First-principles data

CHf (Fm-3m, no. 225), Au diffusion by exchange with a vacancy, on Hf's site, paired with a vacancy of Hf; RPBE on r2SCAN geometries (remark: not checked against measurements); impurity–vacancy binding energy (positive if attractive) 3.03 eV